Simulation summary

formula; space group; system; method; remark; result
intermetallic HfSc5Ru4Ni2; No. 139; -; DFT-r2SCAN; -; calculated band gap 0.00 eV
LaHBr2; No. 194; two-dimensional crystal, 1-layer; vdW-DF2; -; electron affinity χ 4.03 eV
NaLiO2; P63/mmc; (11-20) surface, 4.9 Å film; HISS; -; calculated band gap 4.33 eV
K3B6O10Cl; No. 160; Vac_B^{0} center (4-fold site), 60-atom supercell; PBEsol+SOC; -; "total spin moment m_s of the cell 2.999 μ_B; max. atomic spin moment m_s 0.563 μ_B; maximum absolute m_orb over all atomic sites 0.008 μ_B"
FePt2Zn; P4/mmm; (110) surface, 3.9 Å film; DFT-PBEsol; -; "average DOS within approximately ±0.2 eV of the Fermi level 0.798 states/eV per atom; max. atomic spin moment m_s 3.092 μ_B"
PbSnS2; -; (10-10) film, about 8 Å thick ({211} on the underlying cubic axes); DFT-PBEsol; -; calculated band gap 0.34 eV
MgLi2SiSe4; No. 121; -; DFT-HSE06; -; calculated band gap 3.36 eV
nickel aluminum sulfide NiAlS2; No. 122; Pt_Ni center, 25% Pt substitution; DFT (LDA); -; "average DOS within approximately ±0.4 eV of the Fermi level 0.610 states/eV per atom; spin polarization ratio near the Fermi energy -32.21 %; total spin moment m_s of the cell 2.38 μ_B; max. atomic spin moment m_s 0.658 μ_B"
Sr2PdGa3; P-6m2; neutral H interstitial, 24-atom cell, from the pure elements; DFT (LDA); doubtful: it includes the strain energy of another functional's geometry; E_form -0.56 eV
titanium niobium antimonide TiNb2Sb; No. 131; Ti_Nb^{0} center, 32-atom supercell; HSE12; -; average DOS within approximately ±0.4 eV of the Fermi level 0.748 states/eV per atom
scandium zinc tin nitride Sc2ZnSnN4; No. 6; -; DFT-r2SCAN; -; "cell parameter a 5.330 Å; lattice constant b 3.470 Å; lattice parameter c 6.028 Å"
tantalum phosphide TaP; No. 109; As_P center, on 1 of 18 sublattice sites; DFT-r2SCAN; -; ΔE_sub 0.86 eV
BiSb3Se4Te2; No. 8; -; r²SCAN+rVV10; -; m_e* 0.12 m₀
intermetallic ScPdGa; No. 187; (11-20) surface plane, 13.1 Å slab; DFT-PBEsol; -; surface formation energy 1.70 J/m2
strontium magnesium iridium antimonide Sr2MgIr3Sb4; No. 115; Sb_Ir^{0} center (4-fold site), 30-atom supercell; DFT-r2SCAN; -; average DOS within approximately ±0.4 eV of the Fermi level 0.371 states/eV per atom
Nb2MoZn; P4/mmm; (110) surface, 9.2 Å film; DFT-PBEsol; -; surface formation energy 2.38 J/m2
padmaite (PdBiSe); -; (001) surface plane, 12.8 Å slab; DFT-PBEsol; -; surface formation energy 0.57 J/m2
Na2TiTeO6; R-3; neutral Ti-on-Te antisite, 40-atom cell; r²SCAN+rVV10; -; max. atomic spin moment m_s 0.204 μ_B
nickel zinc nitride Ni6Zn2N; No. 123; Hg_Zn center, on 1 of 8 sublattice sites; r²SCAN+SOC; -; ΔE_sub 1.07 eV
In2AlAsSb2; No. 119; (100) surface plane, 6.6 Å slab; r²SCAN+rVV10; -; electron affinity χ 4.60 eV
intermetallic TiNb4Mo5; No. 123; -; DFT-PBEsol; -; bulk elastic modulus 222 GPa
NbV2Mo; P4/mmm; (110) surface, 8.7 Å film; DFT-HSE06; doubtful: it includes the strain energy of another functional's geometry; surface formation energy 2.57 J/m2
stannite Cu2ZnSnS4; -; Re substituting for Sn, 1 in 5; DFT-PBEsol; -; "total spin moment m_s of the cell 1.074 μ_B; max. atomic spin moment m_s 0.472 μ_B"
intermetallic Mg3ZrCu4; No. 166; (10-10) surface plane, 5.1 Å slab; DFT-r2SCAN; doubtful: the cells may differ in a second way, such as a distortion that only some of them made, so their differences needn't come from the stated change; surface formation energy 1.28 J/m2
magnesium scandium selenide Mg4ScSe5; No. 139; -; DFT-PBEsol; -; average DOS within approximately ±0.4 eV of the Fermi level 0.232 states/eV per atom
titanium osmium ruthenium silicide TiOsRuSi; No. 216; -; DFT-r2SCAN; -; mixing energy relative to TiRu2Si and TiOs2Si in the Fm-3m structure -4.088 meV atom⁻¹
GeSb4Se4; No. 164; In_Ge center, on 1 of 4 sublattice sites; SCAN+rVV10; -; ΔE_sub -0.61 eV
KCaBrI2; No. 11; (010) surface plane, 4.6 Å slab; DFT-PBEsol; -; electron affinity χ 2.46 eV
LaNiAu2; Cmcm; (001) surface, 11.2 Å film; r²SCAN+rVV10; -; vacuum work function 4.48 eV
intermetallic PdAu2Zn2; No. 166; (0001) surface plane, 9.5 Å slab; DFT-HSE06; doubtful: it includes the strain energy of another functional's geometry; surface formation energy 1.00 J/m2
Y2Ge2O7; No. 12; -; DFT (LDA); doubtful: it includes the strain energy of another functional's geometry; enthalpy of formation -2.91 eV per atom
intermetallic ZrRhNiIn; No. 216; -; HSEsol; -; average DOS within approximately ±0.4 eV of the Fermi level 0.596 states/eV per atom